Computed values

the magnesium zinc oxide MgZn2O3 in Cm (+2% biaxial strain in the (001) plane, other dimensions held) was studied in PBE, where its mean distance to the nearest neighbour equals 2.023 Å, its shortest distance from Mg to its first shell of neighbours equals 2.010 Å and its longest distance from Mg to its first shell of neighbours equals 2.026 Å.
Zn2GeSiN4 in Pc (+2.4% uniaxial strain along [001], other dimensions held) was studied in PBEsol, where its mean distance to the nearest neighbour equals 1.856 Å, its shortest distance from Si to its first shell of neighbours equals 1.761 Å and its longest distance from Si to its first shell of neighbours equals 1.788 Å.
Within r2SCAN, ordered Ge0.75Si0.25 in P-6m2 (+2% uniaxial strain along [0001], other dimensions held) is found to have a mean distance to the nearest neighbour of 2.427 Å, a shortest distance from Si to its first shell of neighbours of 2.398 Å and a longest distance from Si to its first shell of neighbours of 2.425 Å.
GaAlN2 in P3m1 (+2% biaxial strain in the (0001) plane, other dimensions held) was studied in PBE, where its mean distance to the nearest neighbour equals 1.947 Å, its shortest distance from Al to its first shell of neighbours equals 1.922 Å and its longest distance from Al to its first shell of neighbours equals 1.955 Å.